Calculated properties

B2NP [R3m], (11-20) surface, 8.7 Å film / LAK / valence band maximum below the vacuum level 5.07 eV
PbCdSeTe [R3m], (11-20) surface, 6.5 Å film / DFT (LDA) (remark: doubtful: it includes the strain energy of another functional's geometry) / surface energy γ 0.36 J/m²
Ca₂N [R3̄m] / r2SCAN+rVV10 / computed Eg 0.00 eV
Si2GeSn [R3m], (11-20) surface, 4.1 Å film, hydrogen-capped / DFT-r2SCAN / valence band maximum below the vacuum level 5.15 eV
Hf3ZrO8 [I-42m], neutral O vacancy (next to 2 Hf), 24-atom cell / DFT-PBEsol / maximum atomic displacement in the host lattice 0.109 Å
Mg₂CdZnO₄ [R3̄m], (112̄0)-oriented surface, 7.7 Å film / DFT-PBEsol / valence band maximum below the vacuum level 4.68 eV
Co [Fd3̄m], (001)-oriented surface, 7.6 Å film / DFT-PBEsol / density of states within about 0.2 eV of the Fermi energy 1.284 states/eV per atom / spin polarization around the Fermi energy -74.94 % / largest local spin magnetic moment μ_spin 1.869 μB
AlN / HSE06@PBE / computed Eg 5.62 eV [lab value: band gap 6.2 eV (wurtzite, 300 K, direct)]
Nb2SeS3Br4 [Cm] / rev-vdW-DF2 (remark: doubtful: it includes the strain energy of another functional's geometry) / formation energy per atom -1.04 eV/atom
YRu₂Si₂ [I4/mmm], (100)-oriented surface, 4.1 Å film / WC / density of states within about 0.2 eV of the Fermi energy 0.985 states/eV per atom
YNiAl [P-62m] / WC / density of states within about 0.2 eV of the Fermi energy 0.775 states/eV per atom
Hf2V2CN3 [C2/m], (010) surface, 6.1 Å film / DFT (LDA) / work function 3.58 eV
Mg2PCl [P-6m2], (11-20) surface, 9.0 Å film / DFT-PBE (remark: doubtful: it includes the strain energy of another functional's geometry) / surface energy γ 0.19 J/m²
Mo2S3Se [P21/m], sheet, 2 layers / DFT (LDA) / valence band maximum below the vacuum level 5.94 eV
LaNi₂SnSi [I4mm], (100)-oriented surface, 6.4 Å film / DFT-PBEsol (remark: doubtful: it includes the strain energy of another functional's geometry) / surface energy γ 1.56 J/m²
cubic SrTiO₃ / DFT (LDA) / unit cell dimension a 3.862 Å / mass density 5.291 g/cm³ / nearest-neighbor distance averaged over all atoms 2.091 Å / mean Ti–neighbor distance (6 nearest neighbors) 1.931 Å [lab value: a = 3.905 Å (perovskite, 298 K, cubic or pseudocubic cell), density 5.13 g/cm³ (isometric, single crystal)]
Te [C2], Sb at a substitutional site (Sb_{Te}) (site 2 of 2), under +1.5% of biaxial strain in the (11-20) plane, 1 in 24 / SevenNet-0+D3(BJ) (machine-learned potential) / substitution energy E_sub -0.17 eV
Cs2GeCl6 [Fm-3m] / DFT-HSE06 (remark: doubtful) / computed largest gap near EF 3.524 eV
Bi₂SbGaTe₆ [Cm], free-standing 2D crystal, 2 layers / rev-vdW-DF2 / electron affinity 4.93 eV
θ-CuGa₂, (001)-oriented surface, 5.8 Å film / DFT-PBE (remark: doubtful: it includes the strain energy of another functional's geometry) / surface energy γ 0.80 J/m²
PbO [Pmn21], sheet, 3 layers / HSE06@PBE (remark: doubtful: the k-points may have missed a band edge, or a crossing of bands) / electron affinity 2.63 eV
Ir₃Al₄ [C2/m] / DFT (LDA) / density of states within about 0.4 eV of the Fermi energy 0.481 states/eV per atom
ScSbSe2Te [R3m], sheet, 1 layer / PBE+D3(BJ) / cleaving energy 0.56 J/m²
MgZnSe₂ [R3̄m], (101̄0)-oriented surface, 4.4 Å film / HSEsol / electron affinity 4.13 eV